Calculated properties

Ag₄Zn₂SiGeSe₄Te₄ (C2) by MACE-MPA-0 (machine-learned potential) -> E_f -0.28 eV/atom
Ge₃SeTe₂ (I4/mmm) by SevenNet-0 (machine-learned potential) -> E_f -0.13 eV/atom
YZrPt6 (P4/mmm) by GGA-PBEsol -> E_f -1.05 eV/atom
TiCoNi₂ (P4/mmm) by GGA-PBEsol -> E_f -0.43 eV/atom
ScV₂B₆ (P6₃/mmc) by LAK (remark: doubtful: it includes the strain energy of another functional's geometry) -> E_f -0.80 eV/atom
MoCo2Al (Fm-3m) by LDA (remark: doubtful) -> E_f -0.22 eV/atom
TaW7 (C2/m) by GAM -> E_f -0.05 eV/atom
Zr₄PbC₂Se (P-6m2) by PET-OMat-S (machine-learned potential) -> E_f -0.98 eV/atom
NaLi2MoO4 (I-42m) by r²SCAN -> E_f -2.16 eV/atom
Sc4CoAg2Ga (R-3m) by PET-OMat-S (machine-learned potential) -> E_f -0.37 eV/atom
W₂Re₂S₅Te₃ (P3m1) by MACE-MPA-0 (machine-learned potential) (remark: doubtful: it includes the strain energy of another functional's geometry) -> E_f -0.32 eV/atom
Ba₂Zn₂Se₃S (P1) by PET-OMat-S+D3(BJ) (machine-learned potential) -> E_f -1.27 eV/atom
InGaAl₂N₄ (C2/m) by SevenNet-0 (machine-learned potential) -> E_f -0.50 eV/atom
MgHf₂B₆ (P6/mmm) by LDA -> E_f -0.75 eV/atom
K₄BeAsP (R3m) by GGA-PBEsol -> E_f -0.38 eV/atom
CaIn₂CdCl₆ (R3) by GGA-PBEsol -> E_f -1.36 eV/atom
NbW3S4Se4 (P-6m2) by PET-MAD-S 1.6 (machine-learned potential) (remark: doubtful: it includes the strain energy of another functional's geometry) -> E_f -0.84 eV/atom
Ba₂WGaO₆ (Fm-3m) by optPBE-vdW -> E_f -2.62 eV/atom
orthorhombic Sb2Se3 (Pnma) by LDA (remark: doubtful: it includes the strain energy of another functional's geometry) -> E_f -0.25 eV/atom [experiment: formation enthalpy = -127.6 kJ/mol, or -0.2645 eV/atom (orthorhombic, 298 K)]
TiMo2S4Te2 (P3m1) by LDA (remark: doubtful: it includes the strain energy of another functional's geometry) -> E_f -0.85 eV/atom
Ba₂SnP₂ (Immm) by MACE-MPA-0 (machine-learned potential) -> E_f -0.75 eV/atom
Ir₂TiGa (Fm-3m) by PET-MAD-S 1.6 (machine-learned potential) -> E_f -0.84 eV/atom
Ag2ZnSnSe3Te (Cm) by N12 -> E_f -0.26 eV/atom
β-mercuric sulfide (F-43m) by MS2 -> E_f -0.17 eV/atom [experiment: formation enthalpy = -53.56 kJ/mol (black, 298 K)]